First-principles data

scalar-relativistic r2SCAN gives a two-atom system of uncharged F and Ar in free space (lowest electronic state identified) a highest occupied orbital energy (0.35 Å apart) of -4.05 eV, a highest occupied orbital energy (0.4 Å apart) of -3.69 eV, a highest occupied orbital energy (0.45 Å apart) of -2.08 eV, a highest occupied orbital energy (0.5 Å apart) of -3.36 eV, a highest occupied orbital energy (0.6 Å apart) of -3.11 eV and a highest occupied orbital energy (0.7 Å apart) of -2.94 eV. scalar-relativistic r2SCAN gives a two-atom system of uncharged Ni and Sn in free space (lowest electronic state identified) a highest occupied orbital energy (2.2 Å apart) of -4.43 eV. scalar-relativistic r2SCAN predicts that a two-atom system of uncharged Si and Nb in free space (lowest electronic state identified) has a highest occupied orbital energy (0.5 Å apart) of -4.19 eV, a highest occupied orbital energy (0.6 Å apart) of -3.67 eV, a highest occupied orbital energy (0.7 Å apart) of -3.68 eV, a highest occupied orbital energy (0.8 Å apart) of -4.01 eV, a highest occupied orbital energy (0.9 Å apart) of -4.52 eV and a highest occupied orbital energy (1 Å apart) of -3.36 eV. scalar-relativistic r2SCAN gives a two-atom system of uncharged N and In in free space (lowest electronic state identified) a highest occupied orbital energy (1.6 Å apart) of -5.71 eV, a highest occupied orbital energy (1.8 Å apart) of -5.49 eV and a highest occupied orbital energy (2 Å apart) of -5.00 eV. scalar-relativistic r2SCAN gives a two-atom system of uncharged P and Xe in free space (lowest electronic state identified) a highest occupied orbital energy (0.6 Å apart) of -3.29 eV, a highest occupied orbital energy (0.7 Å apart) of -3.04 eV, a highest occupied orbital energy (0.8 Å apart) of -3.96 eV, a highest occupied orbital energy (0.9 Å apart) of -3.79 eV, a highest occupied orbital energy (1 Å apart) of -3.31 eV and a highest occupied orbital energy (1.1 Å apart) of -3.35 eV. scalar-relativistic r2SCAN predicts that a two-atom system of uncharged Ni and Se in free space (lowest electronic state identified) has a highest occupied orbital energy (0.25 Å apart) of -6.87 eV, a highest occupied orbital energy (0.3 Å apart) of -6.85 eV, a highest occupied orbital energy (0.35 Å apart) of -4.29 eV, a highest occupied orbital energy (0.4 Å apart) of -4.01 eV, a highest occupied orbital energy (0.45 Å apart) of -3.85 eV and a highest occupied orbital energy (0.5 Å apart) of -3.18 eV. scalar-relativistic r2SCAN predicts that a two-atom system of uncharged P and V in free space (lowest electronic state identified) has a highest occupied orbital energy (1 Å apart) of -3.41 eV, a highest occupied orbital energy (1.1 Å apart) of -3.11 eV, a highest occupied orbital energy (1.2 Å apart) of -3.63 eV, a highest occupied orbital energy (1.3 Å apart) of -3.81 eV, a highest occupied orbital energy (1.4 Å apart) of -3.58 eV and a highest occupied orbital energy (1.5 Å apart) of -4.39 eV. scalar-relativistic r2SCAN predicts that a two-atom system of uncharged S and Co in free space (lowest electronic state identified) has a highest occupied orbital energy (0.2 Å apart) of -4.07 eV, a highest occupied orbital energy (0.25 Å apart) of -4.03 eV, a highest occupied orbital energy (0.3 Å apart) of -3.38 eV, a highest occupied orbital energy (0.35 Å apart) of -1.78 eV, a highest occupied orbital energy (0.4 Å apart) of -4.24 eV and a highest occupied orbital energy (0.45 Å apart) of -5.28 eV. scalar-relativistic r2SCAN gives a two-atom system of uncharged Mo and Ag in free space (lowest electronic state identified) a highest occupied orbital energy (0.3 Å apart) of -4.84 eV, a highest occupied orbital energy (0.35 Å apart) of -4.13 eV, a highest occupied orbital energy (0.4 Å apart) of -4.13 eV, a highest occupied orbital energy (0.45 Å apart) of -4.03 eV, a highest occupied orbital energy (0.5 Å apart) of -4.99 eV and a highest occupied orbital energy (0.6 Å apart) of -4.19 eV. scalar-relativistic r2SCAN predicts that an isolated pair of neutral S and Cl atoms (lowest electronic state found) has a highest occupied orbital energy (0.45 Å apart) of -7.09 eV, a highest occupied orbital energy (0.5 Å apart) of -6.03 eV, a highest occupied orbital energy (0.6 Å apart) of -3.82 eV, a highest occupied orbital energy (0.7 Å apart) of -2.83 eV, a highest occupied orbital energy (0.8 Å apart) of -3.60 eV and a highest occupied orbital energy (0.9 Å apart) of -2.86 eV. scalar-relativistic r2SCAN predicts that an isolated pair of neutral P and Br atoms (lowest electronic state found) has a highest occupied orbital energy (0.2 Å apart) of -4.62 eV, a highest occupied orbital energy (0.25 Å apart) of -4.11 eV, a highest occupied orbital energy (0.3 Å apart) of -3.76 eV, a highest occupied orbital energy (0.35 Å apart) of -4.32 eV, a highest occupied orbital energy (0.4 Å apart) of -4.12 eV and a highest occupied orbital energy (0.45 Å apart) of -3.90 eV. scalar-relativistic r2SCAN gives an isolated pair of neutral Sr and Xe atoms (lowest electronic state found) a highest occupied orbital energy (2.4 Å apart) of -2.97 eV, a highest occupied orbital energy (2.6 Å apart) of -2.99 eV, a highest occupied orbital energy (2.8 Å apart) of -3.02 eV, a highest occupied orbital energy (3 Å apart) of -3.07 eV, a highest occupied orbital energy (3.25 Å apart) of -3.15 eV and a highest occupied orbital energy (3.5 Å apart) of -3.24 eV. scalar-relativistic r2SCAN predicts that an isolated pair of neutral Ba and Tl atoms (lowest electronic state found) has a highest occupied orbital energy (1.5 Å apart) of -2.80 eV, a highest occupied orbital energy (1.6 Å apart) of -2.73 eV, a highest occupied orbital energy (1.8 Å apart) of -2.57 eV, a highest occupied orbital energy (2 Å apart) of -2.42 eV, a highest occupied orbital energy (2.2 Å apart) of -2.92 eV and a highest occupied orbital energy (2.4 Å apart) of -2.96 eV. scalar-relativistic r2SCAN gives a two-atom system of uncharged Mg and Xe in free space (lowest electronic state identified) a highest occupied orbital energy (0.5 Å apart) of -2.77 eV, a highest occupied orbital energy (0.6 Å apart) of -3.57 eV, a highest occupied orbital energy (0.7 Å apart) of -3.05 eV, a highest occupied orbital energy (0.8 Å apart) of -2.99 eV, a highest occupied orbital energy (0.9 Å apart) of -2.98 eV and a highest occupied orbital energy (1 Å apart) of -2.98 eV. scalar-relativistic r2SCAN gives a two-atom system of uncharged Sn and Lu in free space (lowest electronic state identified) a highest occupied orbital energy (1.5 Å apart) of -4.42 eV, a highest occupied orbital energy (1.6 Å apart) of -4.42 eV, a highest occupied orbital energy (1.8 Å apart) of -4.46 eV, a highest occupied orbital energy (2 Å apart) of -4.13 eV, a highest occupied orbital energy (2.2 Å apart) of -4.29 eV and a highest occupied orbital energy (2.4 Å apart) of -3.95 eV. scalar-relativistic r2SCAN predicts that a two-atom system of uncharged Al and I in free space (lowest electronic state identified) has a highest occupied orbital energy (2 Å apart) of -5.04 eV and a highest occupied orbital energy (2.2 Å apart) of -5.43 eV. scalar-relativistic r2SCAN predicts that a two-atom system of uncharged Be and Pb in free space (lowest electronic state identified) has a highest occupied orbital energy (0.45 Å apart) of -6.50 eV, a highest occupied orbital energy (0.5 Å apart) of -6.53 eV, a highest occupied orbital energy (0.6 Å apart) of -5.63 eV, a highest occupied orbital energy (0.7 Å apart) of -5.48 eV, a highest occupied orbital energy (0.8 Å apart) of -5.50 eV and a highest occupied orbital energy (0.9 Å apart) of -5.31 eV. scalar-relativistic r2SCAN gives a two-atom system of uncharged In and La in free space (lowest electronic state identified) a highest occupied orbital energy (0.8 Å apart) of -3.85 eV, a highest occupied orbital energy (0.9 Å apart) of -3.05 eV, a highest occupied orbital energy (1 Å apart) of -3.17 eV, a highest occupied orbital energy (1.1 Å apart) of -3.49 eV, a highest occupied orbital energy (1.2 Å apart) of -3.64 eV and a highest occupied orbital energy (1.3 Å apart) of -3.70 eV. scalar-relativistic r2SCAN predicts that an isolated pair of neutral He and Hf atoms (lowest electronic state found) has a highest occupied orbital energy (0.8 Å apart) of -4.59 eV, a highest occupied orbital energy (0.9 Å apart) of -4.45 eV, a highest occupied orbital energy (1 Å apart) of -4.34 eV, a highest occupied orbital energy (1.1 Å apart) of -4.25 eV, a highest occupied orbital energy (1.2 Å apart) of -4.17 eV and a highest occupied orbital energy (1.3 Å apart) of -4.11 eV. scalar-relativistic r2SCAN predicts that a two-atom system of uncharged Zn and Zr in free space (lowest electronic state identified) has a highest occupied orbital energy (1.3 Å apart) of -3.47 eV, a highest occupied orbital energy (1.4 Å apart) of -3.66 eV, a highest occupied orbital energy (1.5 Å apart) of -3.83 eV, a highest occupied orbital energy (1.6 Å apart) of -3.81 eV, a highest occupied orbital energy (1.8 Å apart) of -3.80 eV and a highest occupied orbital energy (2 Å apart) of -3.77 eV. scalar-relativistic r2SCAN predicts that a two-atom system of uncharged Sn and Tl in free space (lowest electronic state identified) has a highest occupied orbital energy (0.4 Å apart) of -3.98 eV, a highest occupied orbital energy (0.45 Å apart) of -2.88 eV, a highest occupied orbital energy (0.5 Å apart) of -2.48 eV, a highest occupied orbital energy (0.6 Å apart) of -3.30 eV, a highest occupied orbital energy (0.7 Å apart) of -2.48 eV and a highest occupied orbital energy (0.8 Å apart) of -1.57 eV. scalar-relativistic r2SCAN predicts that a two-atom system of uncharged P and Au in free space (lowest electronic state identified) has a highest occupied orbital energy (2 Å apart) of -5.73 eV. scalar-relativistic r2SCAN gives a two-atom system of uncharged Ar and Mn in free space (lowest electronic state identified) a highest occupied orbital energy (1.8 Å apart) of -3.85 eV, a highest occupied orbital energy (2 Å apart) of -3.76 eV, a highest occupied orbital energy (2.2 Å apart) of -3.72 eV, a highest occupied orbital energy (2.4 Å apart) of -3.81 eV, a highest occupied orbital energy (2.6 Å apart) of -3.95 eV and a highest occupied orbital energy (2.8 Å apart) of -4.09 eV. scalar-relativistic r2SCAN predicts that a two-atom system of uncharged Be and P in free space (lowest electronic state identified) has a highest occupied orbital energy (0.7 Å apart) of -6.24 eV, a highest occupied orbital energy (0.8 Å apart) of -6.00 eV, a highest occupied orbital energy (0.9 Å apart) of -5.94 eV, a highest occupied orbital energy (1 Å apart) of -6.04 eV, a highest occupied orbital energy (1.1 Å apart) of -6.29 eV and a highest occupied orbital energy (1.2 Å apart) of -6.31 eV.